Calculated properties

wurtz-stannite AgCd₂GaS₄, -1.2% uniaxial strain along [001] by DFT-r2SCAN => maximum first-shell Ag–neighbour separation r_max 2.573 angstrom, average transverse strain 0.402 %
AgAuS₈V₄ (space group Cm, #8), at 4.5 GPa by DFT-r2SCAN => maximum first-shell Ag–neighbour separation r_max 2.289 angstrom, volume change -5.752 %
Ag₄Au₃ (space group Immm, #71), +1.5% uniaxial strain along [100] by DFT-r2SCAN => maximum first-shell Ag–neighbour separation r_max 2.947 angstrom, average transverse strain -0.571 %
CsNpAgS3 (space group Cmcm), +3.6% biaxial strain in the (001) plane by DFT-PBEsol => maximum first-shell Ag–neighbour separation r_max 2.548 angstrom, lattice strain Δd/d0 of the (001) planes -0.767 %
RbAg3I6 (space group Cmmm) by DFT-r2SCAN => maximum first-shell Ag–neighbour separation r_max 3.109 angstrom
CuAgC4N6 (space group Amm2) by DFT-r2SCAN => maximum first-shell Ag–neighbour separation r_max 2.039 angstrom
C₁₂H₈AgN₅O₃ (space group C2, #5), at 1.5 GPa by HSE06+D3 => maximum first-shell Ag–neighbour separation r_max 2.212 angstrom, volume change -8.619 %
Ag₅Pd₄ (space group C2/m, #12), -1.5% biaxial strain in the (001) plane by DFT-r2SCAN => maximum first-shell Ag–neighbour separation r_max 2.879 angstrom, lattice strain Δd/d0 of the (001) planes 1.845 %
AgS₄SnTi (space group Imma, #74), +2% uniaxial strain along [001] by DFT-r2SCAN => maximum first-shell Ag–neighbour separation r_max 2.529 angstrom, average transverse strain -0.819 %
Ag₃Cl₅ (space group C2/m, #12), +3% uniaxial strain along [010] by DFT-r2SCAN => maximum first-shell Ag–neighbour separation r_max 2.581 angstrom, average transverse strain -0.300 %
Ag₃Al₅ (space group Cm, #8), -2% biaxial strain in the (001) plane by DFT-r2SCAN => maximum first-shell Ag–neighbour separation r_max 2.956 angstrom, lattice strain Δd/d0 of the (001) planes 1.858 %
Pt6Ag2Zn (space group Fmmm), +1.2% biaxial strain in the (001) plane by DFT-r2SCAN => maximum first-shell Ag–neighbour separation r_max 2.847 angstrom, lattice strain Δd/d0 of the (001) planes -1.632 %
Ag₂Au₆Mn (space group C2/m, #12), +1.2% biaxial strain in the (100) plane by DFT-r2SCAN => maximum first-shell Ag–neighbour separation r_max 2.992 angstrom, lattice strain Δd/d0 of the (100) planes -1.352 %
MgTiAg4 (space group Cmmm), +1.5% uniaxial strain along [100] by DFT-r2SCAN => maximum first-shell Ag–neighbour separation r_max 2.957 angstrom, average transverse strain -0.304 %
AgAuMo₁₆ (space group C2/m, #12), +1.6% uniaxial strain along [100] by DFT-r2SCAN => maximum first-shell Ag–neighbour separation r_max 3.250 angstrom, average transverse strain -0.613 %
Ag₂AsBiSe₄ (space group Imma, #74), at 3 GPa by DFT-r2SCAN => maximum first-shell Ag–neighbour separation r_max 2.881 angstrom, volume change -4.027 %
Ag₂GeS₃ (space group Cc, #9), +3% biaxial strain in the (001) plane by DFT-PBEsol => maximum first-shell Ag–neighbour separation r_max 2.567 angstrom, lattice strain Δd/d0 of the (001) planes -2.947 %
AgAlCu₂Ni₁₂ (space group P1̄, #2), +3% biaxial strain in the (010) plane by DFT-r2SCAN => maximum first-shell Ag–neighbour separation r_max 2.624 angstrom, lattice strain Δd/d0 of the (010) planes -3.283 %
Li3Ag2Cu (space group Amm2), -3% biaxial strain in the (001) plane by DFT-r2SCAN => maximum first-shell Ag–neighbour separation r_max 2.913 angstrom, lattice strain Δd/d0 of the (001) planes 3.275 %
AgSe₂Y (space group C2/m, #12), +1.5% biaxial strain in the (100) plane by DFT-r2SCAN => maximum first-shell Ag–neighbour separation r_max 2.977 angstrom, lattice strain Δd/d0 of the (100) planes -1.142 %
Ag₂CdGeSe₃Te (space group Cm, #8), +0.5% uniaxial strain along [100] by DFT-HSE06 => maximum first-shell Ag–neighbour separation r_max 2.777 angstrom, average transverse strain -0.163 %
Ag2PdO2 (space group Immm), -2% biaxial strain in the (010) plane by DFT-r2SCAN => maximum first-shell Ag–neighbour separation r_max 2.315 angstrom, lattice strain Δd/d0 of the (010) planes 1.615 %
Ag₂AlCu₂Ga₂InSe₄Te₄ (space group C2, #5), +2% biaxial strain in the (100) plane by DFT-r2SCAN => maximum first-shell Ag–neighbour separation r_max 2.782 angstrom, lattice strain Δd/d0 of the (100) planes -1.504 %
silver(II) fluoride (space group Cmce, #64), +0.5% biaxial strain in the (010) plane by r2SCAN+D3(BJ) => maximum first-shell Ag–neighbour separation r_max 2.084 angstrom, lattice strain Δd/d0 of the (010) planes -0.445 %